Computed values

DFT-r2SCAN predicts that Ti2CBi (R-3m) has a formation enthalpy of -0.59 eV atom⁻¹.
r2SCAN+rVV10 gives ordered YTe0.75S0.25 (R-3m) a formation enthalpy of -1.73 eV atom⁻¹.
r2SCAN+rVV10 predicts that AgPb(BF4)F2 (P1) has a formation enthalpy of -2.50 eV atom⁻¹.
DFT-r2SCAN gives Cu3Te4 (C2/m) a formation enthalpy of 0.02 eV atom⁻¹.